DFT results

V7Nb7MgAsO32 [P1, No. 1] was studied in r2SCAN+U, where its theoretical energy gap equals 0.58 eV. Within DFT-r2SCAN, Be2Pt3La [Cmmm, No. 65] is found to have a formation energy from the elements of -0.85 eV/atom. Within DFT-r2SCAN, Sr23Si8TeO40 [P2] is found to have a volumetric mass density of 4.74 g/cm3, a ΔE vs. competing phases of 57 meV per atom and a cohesive energy Ec of 5.83 eV/atom. Within r2SCANh, Sn16NiMg15P32 [P-4, No. 81] (remark: the magnetic order is undecided) is found to have a maximum local moment m_max of 1.18 μ_B and a μ_0M_s of 0.01 T.